Simulation summary

Na₂GeO₃ (sodium germanate) in Cmc2₁, under 20 GPa
functional: DFT-LDA
electron effective mass: 0.40 mₑ

GeSiO₄ in P2₁, under 4 GPa
functional: r2SCAN meta-GGA
electron effective mass: 0.50 mₑ

tetragonal strontium magnesium tungstate, +1.6% [001] uniaxial strain
functional: DFT (PBE)
electron effective mass: 1.31 mₑ

orthorhombic tridymite (SiO2) in C2221, +1.5% uniaxial strain along [010]
functional: revPBE
electron effective mass: 0.56 mₑ
measured: SiO2 (amorphous): electron mass = 0.5 m_e (film, tunnelling effective mass, thermally grown thin oxide, Fowler-Nordheim tunnelling)

rhombohedral perovskite LAO
functional: DFT (PBEsol)
electron effective mass: 0.79 mₑ

GeSi9 in I-4
functional: revPBE
remark: doubtful
electron effective mass: 0.27 mₑ

MgZn2In2O6 in R3m, +1.6% biaxial strain in the (0001) plane
functional: DFT (PBEsol)
electron effective mass: 0.18 mₑ

Sc2In2GaN5 in R3m, +1% biaxial strain in the (0001) plane
functional: DFT (PBEsol)
electron effective mass: 0.35 mₑ

YAlO3 in R-3c
functional: r2SCAN meta-GGA
electron effective mass: 1.02 mₑ

TiHfPbSrO₆ in I4̄
functional: DFT (PBEsol)
remark: doubtful
electron effective mass: 0.82 mₑ

alpha-aluminium phosphate
functional: DFT-LDA
electron effective mass: 0.52 mₑ

Mo₃WSeTe₇ in P3m1, biaxially strained by +0.75% in the (0001) plane
functional: r2SCAN+rVV10
electron effective mass: 0.47 mₑ

Mo₂W₂SeTe₇ in P3m1
functional: DFT (PBE)
electron effective mass: 0.56 mₑ

In2Ga4P5As in Cm
functional: PBE+D3(BJ)
electron effective mass: 0.11 mₑ

TiO₂ (titania) in P6₂22
functional: r2SCAN meta-GGA
electron effective mass: 1.21 mₑ
measured: TiO2 (anatase, I41/amd): electron mass = 1 m_e (single crystal)

NiTiGe half-Heusler
functional: PW91
electron effective mass: 0.92 mₑ